[DFT-r2SCAN] melt-quenched amorphous InGaZnO4 (quench rate 3 K/ps), O atom (bonded to 1 In, 1 Ga and 2 Zn; 3.21 Å from the defect) at an O vacancy holding one H (charge +1; as H on metal; the missing O was bonded to 1 In, 1 Ga and 1 Zn; nearest metals Ga at 1.9 Å, Zn at 1.9 Å, In at 2.2 Å, Ga at 3.5 Å and Ga at 3.5 Å) (remark: not checked against measurements; a learned potential made the glass; without the cell's charged background, about 0.2 eV higher per unit of positive charge; with the core hole its sign may differ): initial-state O 1s binding energy relative to the average for oxygen in the defect-free film = -0.13 eV, defect-induced initial-state shift in the O 1s binding energy of the same atom = 0.14 eV
[DFT-r2SCAN] amorphous indium zinc oxide with an atomic In:Zn ratio of 1:2, O atom (bonded to 2 In and 2 Zn; 3.83 Å from the defect) at interstitial H (charge +1; as a hydroxyl; nearest metals In at 2.5 Å, In at 2.5 Å, In at 2.6 Å, In at 2.7 Å and In at 3.5 Å) (remark: not checked against measurements; a learned potential made the glass; includes a lasting rearrangement of the glass; without the cell's charged background, about 0.2 eV higher per unit of positive charge; with the core hole its sign may differ): initial-state O 1s binding energy relative to the average for oxygen in the defect-free film = 0.06 eV, defect-induced initial-state shift in the O 1s binding energy of the same atom = 0.22 eV
[DFT-r2SCAN] In2O3 in the amorphous state, O atom (bonded to 3 In; 3.34 Å from the defect) at interstitial H (charge -1; as a hydroxyl; nearest metals In at 2.4 Å, In at 2.6 Å, In at 2.6 Å, In at 2.9 Å and In at 2.9 Å) (remark: not checked against measurements; a learned potential made the glass; it may ionize in a larger cell; metals trap two of the electrons, and in HSE06 such forms are almost never as stable as charge +1; includes a lasting rearrangement of the glass; without the cell's charged background, about 0.2 eV higher per unit of positive charge; with the core hole its sign may differ): initial-state O 1s binding energy relative to the average for oxygen in the defect-free film = -0.21 eV, defect-induced initial-state shift in the O 1s binding energy of the same atom = -0.15 eV
[DFT-r2SCAN] amorphous In-Ga-Zn oxide (In:Ga:Zn = 3:1:1), O atom (bonded to 3 In; 3.73 Å from the defect) at interstitial H (charge +1; as a hydroxyl; nearest metals In at 2.6 Å, Ga at 2.7 Å, In at 2.7 Å, In at 2.9 Å and In at 3.0 Å) (remark: not checked against measurements; a learned potential made the glass; without the cell's charged background, about 0.2 eV higher per unit of positive charge; with the core hole its sign may differ): initial-state O 1s binding energy relative to the average for oxygen in the defect-free film = -0.08 eV, defect-induced initial-state shift in the O 1s binding energy of the same atom = 0.23 eV
[DFT-r2SCAN] amorphous gallium zinc oxide with an atomic Ga:Zn ratio of 5:1, O atom (bonded to 3 Ga; to 4 Ga without the defect; 2.95 Å from the defect) at an O vacancy (charge +2; the missing O was bonded to 3 Ga; nearest metals Ga at 2.3 Å, Ga at 2.3 Å, Ga at 2.9 Å, Ga at 3.0 Å and Zn at 3.3 Å) (remark: not checked against measurements; a learned potential made the glass; includes a lasting rearrangement of the glass; without the cell's charged background, about 0.2 eV higher per unit of positive charge; with the core hole its sign may differ): initial-state O 1s binding energy relative to the average for oxygen in the defect-free film = 0.39 eV, defect-induced initial-state shift in the O 1s binding energy of the same atom = 0.11 eV
[DFT-r2SCAN] amorphous multicomponent oxide with In, Ga and Zn cations in a mole ratio of 5:1:6, O atom (bonded to 4 Zn; 3.21 Å from the defect) at an O vacancy holding one H (charge +1; as H on metal; the missing O was bonded to 2 In and 2 Zn; nearest metals Zn at 1.7 Å, In at 2.0 Å, In at 2.6 Å, Zn at 2.8 Å and Zn at 3.0 Å) (remark: not checked against measurements; a learned potential made the glass; without the cell's charged background, about 0.2 eV higher per unit of positive charge; with the core hole its sign may differ): initial-state O 1s binding energy relative to the average for oxygen in the defect-free film = 0.07 eV, defect-induced initial-state shift in the O 1s binding energy of the same atom = 0.12 eV
[DFT-r2SCAN] amorphous gallium zinc oxide with an atomic Ga:Zn ratio of 1:2, O atom (bonded to 1 Ga and 3 Zn; 3.29 Å from the defect) at an O vacancy (charge 0; the missing O was bonded to 1 Ga and 3 Zn; nearest metals Zn at 1.4 Å, Ga at 1.7 Å, Zn at 2.5 Å, Zn at 2.7 Å and Zn at 2.8 Å) (remark: not checked against measurements; a learned potential made the glass; with the core hole its sign may differ): initial-state O 1s binding energy relative to the average for oxygen in the defect-free film = 0.45 eV, defect-induced initial-state shift in the O 1s binding energy of the same atom = -0.04 eV
[DFT-r2SCAN] amorphous indium gallium oxide with an atomic In:Ga ratio of 1:5, O atom (bonded to 3 Ga; 3.38 Å from the defect) at interstitial H (charge -1; as a hydroxyl; nearest metals Ga at 2.3 Å, Ga at 2.5 Å, Ga at 2.6 Å, Ga at 2.7 Å and Ga at 2.7 Å) (remark: not checked against measurements; a learned potential made the glass; metals trap two of the electrons, and in HSE06 such forms are almost never as stable as charge +1; includes a lasting rearrangement of the glass; without the cell's charged background, about 0.2 eV higher per unit of positive charge; with the core hole its sign may differ): initial-state O 1s binding energy relative to the average for oxygen in the defect-free film = 0.05 eV, defect-induced initial-state shift in the O 1s binding energy of the same atom = -0.17 eV
[DFT-r2SCAN] amorphous indium zinc oxide with an atomic In:Zn ratio of 5:1, O atom (bonded to 3 In and 1 Zn; 3.00 Å from the defect) at an O vacancy (charge +2; the missing O was bonded to 1 In and 2 Zn; nearest metals Zn at 2.0 Å, Zn at 2.1 Å, In at 2.3 Å, Zn at 3.2 Å and In at 3.6 Å) (remark: not checked against measurements; a learned potential made the glass; without the cell's charged background, about 0.2 eV higher per unit of positive charge; with the core hole its sign may differ): initial-state O 1s binding energy relative to the average for oxygen in the defect-free film = 0.39 eV, defect-induced initial-state shift in the O 1s binding energy of the same atom = 0.21 eV
[DFT-r2SCAN] amorphous In-Ga-Zn oxide (In:Ga:Zn = 2:3:1), O atom (bonded to 1 In and 2 Ga; 3.82 Å from the defect) at interstitial H (charge -1; as H on metal; nearest metals Ga at 1.9 Å, Ga at 2.0 Å, In at 2.0 Å, Zn at 2.6 Å and In at 3.3 Å) (remark: not checked against measurements; a learned potential made the glass; usually not the lowest form at this charge; without the cell's charged background, about 0.2 eV higher per unit of positive charge; with the core hole its sign may differ): initial-state O 1s binding energy relative to the average for oxygen in the defect-free film = 0.26 eV, defect-induced initial-state shift in the O 1s binding energy of the same atom = -0.27 eV
[DFT-r2SCAN] amorphous In-Ga oxide (In:Ga = 3:1), O atom (bonded to 3 In and 1 Ga; 2.59 Å from the defect) at interstitial H (charge -1; as H on metal; nearest metals In at 1.8 Å, In at 2.3 Å, Ga at 2.4 Å, Ga at 2.6 Å and Ga at 2.9 Å) (remark: not checked against measurements; a learned potential made the glass; it may ionize in a larger cell; usually not the lowest form at this charge; without the cell's charged background, about 0.2 eV higher per unit of positive charge; with the core hole its sign may differ): initial-state O 1s binding energy relative to the average for oxygen in the defect-free film = -0.18 eV, defect-induced initial-state shift in the O 1s binding energy of the same atom = -0.08 eV
[DFT-r2SCAN] amorphous In-Ga-Zn oxide (In:Ga:Zn = 10:1:1), O atom (bonded to 3 In; 3.35 Å from the defect) at interstitial H (charge -1; as H on metal; nearest metals In at 1.9 Å, In at 2.0 Å, Zn at 2.5 Å, In at 3.0 Å and In at 3.6 Å) (remark: not checked against measurements; a learned potential made the glass; usually not the lowest form at this charge; without the cell's charged background, about 0.2 eV higher per unit of positive charge; with the core hole its sign may differ): initial-state O 1s binding energy relative to the average for oxygen in the defect-free film = -0.22 eV, defect-induced initial-state shift in the O 1s binding energy of the same atom = -0.17 eV
[DFT-r2SCAN] amorphous gallium zinc oxide with an atomic Ga:Zn ratio of 1:5, O atom (bonded to 3 Zn; 3.47 Å from the defect) at interstitial H (charge +1; as a hydroxyl; nearest metals Zn at 2.4 Å, Zn at 2.5 Å, Zn at 2.6 Å, Zn at 2.8 Å and Zn at 2.8 Å) (remark: not checked against measurements; a learned potential made the glass; without the cell's charged background, about 0.2 eV higher per unit of positive charge; with the core hole its sign may differ): initial-state O 1s binding energy relative to the average for oxygen in the defect-free film = -0.28 eV, defect-induced initial-state shift in the O 1s binding energy of the same atom = 0.02 eV
[DFT-r2SCAN] amorphous In-Zn oxide (In:Zn = 1:5), O atom (bonded to 4 Zn; 3.38 Å from the defect) at interstitial H (charge -1; as H on metal; nearest metals Zn at 1.6 Å, Zn at 1.7 Å, Zn at 2.9 Å, Zn at 3.2 Å and Zn at 3.2 Å) (remark: not checked against measurements; a learned potential made the glass; usually not the lowest form at this charge; includes a lasting rearrangement of the glass; without the cell's charged background, about 0.2 eV higher per unit of positive charge; with the core hole its sign may differ): initial-state O 1s binding energy relative to the average for oxygen in the defect-free film = -0.15 eV, defect-induced initial-state shift in the O 1s binding energy of the same atom = -0.08 eV
[DFT-r2SCAN] amorphous In-Ga-Zn oxide (In:Ga:Zn = 4:2:3), O atom (bonded to 1 In and 2 Ga; 2.62 Å from the defect) at an O vacancy with one H 2.2 Å away (charge -1; as H on metal; the missing O was bonded to 2 In and 2 Ga; the metals nearest to the vacant site are In at 1.5 Å, Zn at 1.7 Å, In at 2.3 Å, Ga at 2.8 Å and Ga at 3.7 Å) (remark: not checked against measurements; a learned potential made the glass; metals trap two of the electrons, and in HSE06 such forms are almost never as stable as charge +1; without the cell's charged background, about 0.2 eV higher per unit of positive charge; with the core hole its sign may differ): initial-state O 1s binding energy relative to the average for oxygen in the defect-free film = 0.16 eV, defect-induced initial-state shift in the O 1s binding energy of the same atom = 0.06 eV
[DFT-r2SCAN] amorphous gallium zinc oxide with an atomic Ga:Zn ratio of 2:1, O atom (bonded to 3 Ga and 1 Zn; 3.59 Å from the defect) at an O vacancy (charge +2; the missing O was bonded to 3 Ga; nearest metals Ga at 2.7 Å, Ga at 2.7 Å, Ga at 3.3 Å, Zn at 3.3 Å and Ga at 3.3 Å) (remark: not checked against measurements; a learned potential made the glass; without the cell's charged background, about 0.2 eV higher per unit of positive charge; with the core hole its sign may differ): initial-state O 1s binding energy relative to the average for oxygen in the defect-free film = 0.08 eV, defect-induced initial-state shift in the O 1s binding energy of the same atom = -0.36 eV
[DFT-r2SCAN] amorphous multicomponent oxide with In, Ga and Zn cations in a mole ratio of 1:3:6, O atom (bonded to 2 Ga and 2 Zn; 2.55 Å from the defect) at an O vacancy holding two H (charge 0; as two H on metals; the missing O was bonded to 2 Ga and 1 Zn; nearest metals Ga at 1.8 Å, Ga at 1.9 Å, Zn at 2.5 Å, Ga at 2.6 Å and Zn at 3.2 Å) (remark: not checked against measurements; a learned potential made the glass; with the core hole its sign may differ): initial-state O 1s binding energy relative to the average for oxygen in the defect-free film = 0.98 eV, defect-induced initial-state shift in the O 1s binding energy of the same atom = -0.17 eV
[DFT-r2SCAN] Ga2O3 in the amorphous state, O atom (bonded to 3 Ga; 3.33 Å from the defect) at an O vacancy (charge +2; the missing O was bonded to 3 Ga; nearest metals Ga at 1.8 Å, Ga at 2.1 Å, Ga at 2.4 Å, Ga at 2.8 Å and Ga at 3.3 Å) (remark: not checked against measurements; a learned potential made the glass; the structure isn't a minimum in HSE06; includes a lasting rearrangement of the glass; without the cell's charged background, about 0.2 eV higher per unit of positive charge; with the core hole its sign may differ): initial-state O 1s binding energy relative to the average for oxygen in the defect-free film = 0.32 eV, defect-induced initial-state shift in the O 1s binding energy of the same atom = 0.30 eV
[DFT-r2SCAN] amorphous multicomponent oxide with In, Ga and Zn cations in a mole ratio of 1:2:1, O atom (bonded to 1 In and 2 Ga; 2.55 Å from the defect) at an O vacancy with one H 3.3 Å away (charge -1; as H on metal; the missing O was bonded to 2 Ga and 1 Zn; the metals nearest to the vacant site are In at 1.5 Å, Ga at 1.8 Å, Zn at 2.1 Å, In at 3.2 Å and Ga at 3.3 Å) (remark: not checked against measurements; a learned potential made the glass; metals trap two of the electrons, and in HSE06 such forms are almost never as stable as charge +1; without the cell's charged background, about 0.2 eV higher per unit of positive charge; with the core hole its sign may differ): initial-state O 1s binding energy relative to the average for oxygen in the defect-free film = -0.51 eV, defect-induced initial-state shift in the O 1s binding energy of the same atom = -0.03 eV
[DFT-r2SCAN] amorphous gallium zinc oxide with an atomic Ga:Zn ratio of 1:1, O atom (bonded to 1 Ga and 2 Zn; to 1 Ga and 3 Zn without the defect; 3.33 Å from the defect) at interstitial H (charge -1; as a hydroxyl; nearest metals Zn at 2.5 Å, Ga at 2.6 Å, Ga at 2.6 Å, Zn at 2.7 Å and Zn at 2.9 Å) (remark: not checked against measurements; a learned potential made the glass; metals trap two of the electrons; without the cell's charged background, about 0.2 eV higher per unit of positive charge; with the core hole its sign may differ): initial-state O 1s binding energy relative to the average for oxygen in the defect-free film = -0.32 eV, defect-induced initial-state shift in the O 1s binding energy of the same atom = -0.63 eV
[DFT-r2SCAN] amorphous multicomponent oxide with In, Ga and Zn cations in a mole ratio of 1:3:2, O atom (bonded to 1 In, 1 Ga and 1 Zn; 3.08 Å from the defect) at interstitial H (charge -1; as a hydroxyl; nearest metals Zn at 2.4 Å, Zn at 2.4 Å, Zn at 2.4 Å, Ga at 2.6 Å and In at 2.7 Å) (remark: not checked against measurements; a learned potential made the glass; metals trap two of the electrons, and in HSE06 such forms are almost never as stable as charge +1; includes a lasting rearrangement of the glass; without the cell's charged background, about 0.2 eV higher per unit of positive charge; with the core hole its sign may differ): initial-state O 1s binding energy relative to the average for oxygen in the defect-free film = -0.50 eV, defect-induced initial-state shift in the O 1s binding energy of the same atom = -0.09 eV
[DFT-r2SCAN] amorphous indium gallium oxide with an atomic In:Ga ratio of 1:2, O atom (bonded to 3 Ga; 3.38 Å from the defect) at an O vacancy (charge +2; the missing O was bonded to 3 Ga; nearest metals Ga at 1.8 Å, Ga at 2.1 Å, Ga at 2.8 Å, In at 3.1 Å and Ga at 3.5 Å) (remark: not checked against measurements; a learned potential made the glass; without the cell's charged background, about 0.2 eV higher per unit of positive charge; with the core hole its sign may differ): initial-state O 1s binding energy relative to the average for oxygen in the defect-free film = 0.48 eV, defect-induced initial-state shift in the O 1s binding energy of the same atom = 0.26 eV
[DFT-r2SCAN] amorphous multicomponent oxide with In, Ga and Zn cations in a mole ratio of 3:2:1, O atom (bonded to 1 In, 1 Ga and 1 Zn; 2.86 Å from the defect) at an O vacancy (charge +2; the missing O was bonded to 2 In, 1 Ga and 1 Zn; nearest metals In at 2.4 Å, In at 2.5 Å, Ga at 2.6 Å, Zn at 2.9 Å and Zn at 3.0 Å) (remark: not checked against measurements; a learned potential made the glass; without the cell's charged background, about 0.2 eV higher per unit of positive charge; with the core hole its sign may differ): initial-state O 1s binding energy relative to the average for oxygen in the defect-free film = 0.18 eV, defect-induced initial-state shift in the O 1s binding energy of the same atom = 0.11 eV